DFT results

Compound, Space group, System, Functional, Remark, Electronic density of states near the Fermi level (within about 0.2 eV) [states/eV per atom]
MoP2, C2/m, +2% uniaxial strain along [010], GGA-PBE, -, 0.259
CuAu2In3, P3m1, -, r²SCAN, doubtful, 0.341